{"formula": "isolated neutral Ar–Xe atom pair", "case": "spin-polarized (unrestricted), lowest state found", "xc": "scalar-relativistic r2SCAN", "net unpaired electron count at an internuclear distance of 0.25 Å": 2, "net unpaired electron count at an internuclear distance of 0.35 Å": 0.00, "net unpaired electron count at an internuclear distance of 0.4 Å": 0.00, "net unpaired electron count at an internuclear distance of 0.45 Å": 0.00, "net unpaired electron count at an internuclear distance of 0.5 Å": 2, "net unpaired electron count at an internuclear distance of 0.6 Å": 2}
{"formula": "magnesium aluminium oxide spinel", "case": "copper at an interstitial site (Cuᵢ)", "xc": "hybrid DFT (HSE06)", "remark": "a lower state may be missing; this method missed its lab check on levels", "emission FWHM at 300 K for electron capture in charge state +2 [eV]": 0.84}
{"formula": "acid dissociation [VOF(OH)₂] ⇌ [VO₂F(OH)]⁻ + H⁺ in water", "xc": "r2SCAN-D4/SMD//B3LYP-D4 with 12 explicit outer waters", "remark": "the same calculation in ωB97M-V/SMD missed its lab check; the method's mean absolute error on like measurements is 2.6 log units; a species often fell apart among outer waters", "negative base-10 logarithm of the acid dissociation constant at 25 °C": 0.1}
{"formula": "Ga₂O₃ in the amorphous state", "case": "O atom (bonded to 3 Ga; 3.81 Å from the defect) at interstitial H (charge -1; as a hydroxyl; nearest metals Ga at 2.4 Å, Ga at 2.4 Å, Ga at 2.5 Å, Ga at 2.8 Å and Ga at 3.2 Å)", "xc": "HSE06 on r2SCAN geometries", "remark": "such values missed their lab check; a learned potential made the glass; metals trap two of the electrons, and in HSE06 such forms are almost never as stable as charge +1; includes a lasting rearrangement of the glass", "¹⁷O C_Q [MHz]": 6.15}
{"formula": "IGZO (ZnInGaO₄)", "sg": "#160", "case": "tungsten at an interstitial site (Wᵢ)", "xc": "DFT (r2SCAN)", "remark": "the spin is unsure; a lower state may be missing; the guest may have taken a host atom's site", "number of unpaired electrons per defect of charge +6": 0.0, "number of unpaired electrons per defect of charge +5": 1, "number of unpaired electrons per defect of charge +4": 2}
{"formula": "one O2 molecule on free-standing graphene with a six-atom hole (one ring) whose 6 rim atoms are replaced by N", "xc": "transition-state theory on rev-vdW-DF2 on r2SCAN+rVV10 geometries", "remark": "not checked against measurements; rough, by a factor of ten or more; no tunnelling", "log10 of the crossing frequency in s⁻¹ through a single pore from the gas at 1 bar, 25 °C": 2.0, "log10 of the crossing frequency in s⁻¹ through a single pore from the gas at 1 bar, 400 °C": 3.9}
{"formula": "an N dangling bond (backed by three Ga) near the interface of SiO2 on the polar faces of GaN", "case": "1.0 Å into the GaN from interface 2, the N face, (000-1), of GaN against SiO2, total charge 0, reaction: among the atoms of N-H + H′2, a step that breaks H-H and forms N-H and Si-H", "xc": "hybrid DFT (HSE06)", "remark": "one path at one site in one model; a more direct path may be much lower; not checked against measurements", "ETS − [E(neutral passivated site) + E(H₂, gas)] [eV]": 2.27}
{"formula": "elemental ruthenium (Ru)", "sg": "#194", "case": "tensile loading in the [21̄1̄0] direction, uniaxial stress state", "xc": "DFT-PBEsol", "remark": "the same calculation in r2SCAN missed its lab check", "ideal tensile strength σ_ideal at the first Cauchy stress maximum [GPa]": 32.1}
{"formula": "Mg and Ti co-doped wurtzite AlN (8.33% and 8.33% of cation sites, respectively)", "case": "(0001) film, εxx = εyy = -1%, single SQS cell (Al₄₀Mg₄Ti₄N₄₈)", "xc": "r2SCAN+rVV10", "remark": "not checked against measurements", "ε⊥(0) relative to c at fixed strain": 8.40, "static dielectric constant along c at fixed strain": 10.59}
{"formula": "gas-phase dissociative electron attachment e⁻ + Ge(vinyl) → Ge + C2H3⁻", "xc": "B2GP-PLYP-D3(BJ)//ωB97X-D3(BJ)", "remark": "not checked against measurements; an atom's spin-orbit lowering may be too small", "0 K thermochemical limit for the reaction [eV]": 2.46}
{"formula": "gaseous SbO(OH)", "case": "name: hydroxooxoantimony", "xc": "ωB97M-V without VV10//ωB97X-D3(BJ)", "electric dipole moment [D]": 2.81}
{"formula": "Co(CO)3(NO) adsorbed on a free monolayer of MoS2", "case": "coverage 0.72 per nm², intact", "xc": "HSE06-D3//r2SCAN+rVV10", "remark": "not checked against measurements", "adsorption energy E_ads (negative = exothermic) [eV]": -0.56}
{"formula": "an O vacancy with added N near the interface of amorphous HfO2 on amorphous In3GaZn2O8", "case": "6.4 Å into the amorphous In3GaZn2O8 from interface 1", "xc": "hybrid DFT (HSE06)", "remark": "one site in one model; includes a wider rearrangement of the stack; not checked against measurements", "binding energy with respect to atomic N (positive = exothermic binding), q = +1 → +1 [eV]": 2.96}
{"formula": "hexagonal La2O3", "sg": "P-3m1", "case": "Pb on La's site", "xc": "DFT (r2SCAN)", "Q_Bader(Pb), q = +1 [e]": 2.01, "Q_Bader(Pb), q = -1 [e]": 1.29}
{"formula": "the gas-phase dissociative ionization e⁻ + FeI2(CO)4 → FeI2(CO)3⁺ (rearranged) + CO + 2 e⁻", "xc": "r2SCAN-D4//ωB97X-D3(BJ)", "remark": "not checked against measurements; a ground state's spin is unsure; lacks the spin-orbit correction", "0 K thermochemical limit for the reaction [eV]": 10.24}
{"formula": "gallium monoarsenide (GaAs)", "sg": "#216", "case": "Cu on Ga's site at the As core of the 30° Shockley partial, Burgers vector 1/6⟨112⟩, line along ⟨110⟩, glide plane (111), core structure: glide set, with its core atoms paired along the line, one defect per 16.0 Å of line", "xc": "HSE06 on r2SCAN geometries", "remark": "not checked against measurements; includes the potential of a charged line, which depends on the cell", "Fermi level above the bulk VBM at which the defect at the core changes between charge states 0 and -1 [eV]": 0.19, "Fermi level above the bulk VBM at which the defect at the core changes between charge states -1 and -2 [eV]": 0.68}
{"formula": "reaction Mo(N(CH3)2)4* → Mo(CH3NCH2)(N(CH3)2)3* + H* on Mo(110) precovered with 4.6 H per nm²", "case": "1.75 nm² surface supercell", "xc": "harmonic transition-state theory on rev-vdW-DF2", "remark": "this method missed its lab check on clean surfaces' barriers; may be too fast, as any rise to the separated fragments isn't counted", "log10 of the rate constant of the forward reaction in s⁻¹ at 200 °C": 10.3, "log10 of the rate constant of the forward reaction in s⁻¹ at 300 °C": 10.7, "log10 of the rate constant of the forward reaction in s⁻¹ at 400 °C": 11.0, "log10 γ (reaction probability per gas-phase collision with the surface, no blocking by the layer, 300 °C)": 0.0}
{"formula": "zinc-blende GeSi", "sg": "F-43m", "case": "Zn on Ge's site, ordered model, charge -2, no free-carrier scattering, 1e20 defects/cm³", "xc": "HSE06 (partly with r2SCAN force constants) + T-matrix and Boltzmann transport", "remark": "the same calculation in r2SCAN missed its lab check on dopants that give free carriers; the real, disordered material conducts heat much less well", "kL (T = 300 K, boundary scattering length 20 nm) [W m-1 K-1]": 9.00, "kL (T = 300 K, boundary scattering length 100 nm) [W m-1 K-1]": 21.2, "kL (T = 300 K, boundary scattering length 1000 nm) [W m-1 K-1]": 46.5}
{"formula": "aqueous conversion of [NbF4(OH)(H2O)] (distorted octahedral, singlet) to [NbF4(OH)(H2O)2] (pentagonal bipyramidal, singlet)", "case": "balanced with H2O(l)", "xc": "PBE0-D3(BJ)/SMD//B3LYP-D4 with no outer waters", "remark": "not checked against measurements", "ΔG° at 25 °C [kJ/mol]": 27.5}
{"formula": "isolated neutral Nb–Xe atom pair", "case": "in the lowest electronic state located", "xc": "scalar-relativistic r2SCAN", "energy gap between the two lowest electronic configurations found at 0.5 Å [eV]": 0.58, "energy gap between the two lowest electronic configurations found at 0.6 Å [eV]": 0.07, "energy gap between the two lowest electronic configurations found at 0.7 Å [eV]": 0.48, "energy gap between the two lowest electronic configurations found at 0.8 Å [eV]": 0.62, "energy gap between the two lowest electronic configurations found at 1.1 Å [eV]": 0.94, "energy gap between the two lowest electronic configurations found at 1.2 Å [eV]": 0.01}
{"formula": "amorphous HfO2 with 6.7 OH per nm²", "case": "reaction Ru(tmm)(CO)3 → Ru(tmm)(CO)2* + CO (Ru(tmm)(CO)3 = tricarbonyl(trimethylenemethane)ruthenium) at a full inhibitor layer of 3-hexyne (bound by hexyne + H* → C6H11*; 2.5 per nm²), 1.19 nm² cell", "xc": "r2SCAN+rVV10", "remark": "not checked against measurements; a higher saddle may lie on the way; from a constrained structure, not a true saddle; one patch of a glass that a learned potential made", "saddle-point energy relative to the isolated reactants [eV]": 2.96, "barrier height measured from the adsorbed state [eV]": 3.58, "change in transition-state energy on inhibition, inhibited minus uninhibited, most favourable site on each surface [eV]": 2.25}
{"formula": "reaction WO₂Cl₂* + Si* → WO₂Cl* + SiCl* on the W(110) surface", "xc": "harmonic transition-state theory on optB88-vdW//rev-vdW-DF2", "remark": "the same calculation in rev-vdW-DF2 missed its lab check on barriers", "log10 kb (s⁻¹ per site, unit coverages) at 300 °C": 7.5}
{"formula": "fluorine-terminated Ge(111) surface", "case": "reaction H2(g) + F* → H* + HF(g) (exchange with a surface group; the two bonds swap partners) at a surface Ge atom, surface cell area 1.25 nm²", "xc": "HSE06-D3(BJ)//r2SCAN+rVV10 with a ωB97M-V cluster correction", "remark": "not checked against measurements", "pre-reaction adsorption energy, negative when bound [eV]": -0.05, "reaction energy from separated reactants to separated products [eV]": 0.02}
{"formula": "the gas-phase dissociative ionization e⁻ + AlCl(SMe) → AlCl⁺ + SMe + 2 e⁻", "xc": "B2GP-PLYP-D3(BJ)//ωB97X-D3(BJ)", "remark": "not checked against measurements", "0 K thermochemical limit for the reaction [eV]": 10.93}
{"formula": "SiI₂CH₂CHCH₂(ads) → SiICH₂CHCH₂(ads) + I(ads) on Si-terminated NiSi₂(111)", "xc": "optB88-vdW//rev-vdW-DF2", "remark": "the same calculation in rev-vdW-DF2 missed its lab check", "activation energy from the adsorbed reactant [eV]": 0.52}
{"formula": "MeCHO adsorbed on amorphous Si2N2O with 1.7 NH2, 3.4 OH and 3.4 NH per nm²", "case": "coverage 0.85 per nm², reacted: C2H6NO (with NH2 from the surface, on Si)", "xc": "ωB97M-V//r2SCAN+rVV10", "remark": "not checked against measurements; one small patch, and a learned potential made the glass; the surface is metastable, as it has a lower form; other products may be lower", "E_ads for reactive adsorption from the gas phase (negative if exothermic) [eV]": -1.30}
{"formula": "Si-doped InGaZnO₄ (R3m, 11.1% of In sites substituted, 1.4×10²¹ cm⁻³)", "case": "layered Ga/Zn ordering, periodically repeated neutral impurities, r2SCAN lattice of the pure host crystal, spin-orbit coupling not included", "xc": "HSE06 on r2SCAN geometries", "remark": "not checked against measurements", "Fermi energy referenced to the CBM (RBA, dopant-free host, same electron density) [eV]": 1.329, "g(EF) of the undoped host in the rigid-band model at equal electron concentration [per eV per cm³]": 2e+21}
{"formula": "gas-phase dissociative electron attachment e⁻ + Hf(OtBu)3 → Hf(OtBu)2 + OtBu⁻", "xc": "r2SCAN-D4//ωB97X-D3(BJ)", "remark": "not checked against measurements", "0 K thermochemical limit for the reaction [eV]": 3.58}
{"formula": "Si_Cu in CuAl₂(001) (θ phase, Al-terminated, site depth 1.0 Å)", "xc": "r2SCAN+rVV10 on rescaled rev-vdW-DF2 geometries", "remark": "the same calculation in rev-vdW-DF2 missed its lab check on pure metals", "E_sub (Si replacing Cu, solid Si and Cu as references) [eV]": 0.83}
{"formula": "hydroxylated (0001) surface of wurtzite ZnO with 5.6 bridging OH groups per nm²", "case": "reaction OH* + aniline → NHPh* + H2O, at a gas pressure of 10 Pa, in a 1.08 nm² simulation cell", "xc": "transition-state theory on ωB97M-V//r2SCAN+rVV10", "remark": "r2SCAN+rVV10 missed its lab check on sticking probabilities; includes a rearrangement of the surface; no saddle was found; the polar slab has an unscreened field", "base-10 logarithm of the per-site net rate in s⁻¹ at 150 °C, assuming no competing reactions": 1.5, "base-10 logarithm of the per-site net rate in s⁻¹ at 250 °C, assuming no competing reactions": 4.1, "base-10 logarithm of the per-site net rate in s⁻¹ at 350 °C, assuming no competing reactions": 4.2, "base-10 logarithm of the per-site net rate in s⁻¹ at 450 °C, assuming no competing reactions": 4.1}
{"formula": "amorphous In-Ga-O with In:Ga = 1:5", "case": "O atom (bonded to 1 In and 2 Ga; 3.43 Å from the defect) at interstitial H (charge +1; as a hydroxyl; nearest metals Ga at 2.3 Å, Ga at 2.6 Å, Ga at 2.6 Å, Ga at 2.7 Å and Ga at 2.9 Å)", "xc": "LAK on r2SCAN geometries", "remark": "such values missed their lab check; a learned potential made the glass", "¹⁷O C_Q [MHz]": 5.21}
{"formula": "amorphous Al2O3 with 7.2 OH per nm²", "case": "reaction O-H* + SiMe3(OMe) → O-SiMe3* + MeOH (SiMe3(OMe) = methoxytrimethylsilane), 1.11 nm² cell, gas at 10 Pa", "xc": "transition-state theory on r2SCAN+rVV10", "remark": "this method missed its lab check on sticking probabilities; crowded by its periodic images; one patch of a glass that a learned potential made; the slab has a lower form", "base-10 logarithm of the per-site net rate in s⁻¹ at 150 °C, assuming no competing reactions": -4.9, "base-10 logarithm of the per-site net rate in s⁻¹ at 250 °C, assuming no competing reactions": -4.4, "base-10 logarithm of the per-site net rate in s⁻¹ at 350 °C, assuming no competing reactions": -4.0, "base-10 logarithm of the per-site net rate in s⁻¹ at 450 °C, assuming no competing reactions": -3.7}